Simulation summary

[HSE06 on r2SCAN geometries] a-InGaZnO4 model prepared by cooling at 270 K/ps, Ga atom (bonded to 4 O; 2.63 Å from the defect) at an O vacancy (charge +2; the missing O was bonded to 1 In, 1 Ga and 2 Zn; nearest metals In at 2.4 Å, Zn at 2.4 Å, Ga at 2.6 Å, Zn at 3.0 Å and Zn at 3.2 Å) (remark: such values missed their lab check; a learned potential made the glass): C_Q(⁷¹Ga) = -20.7 MHz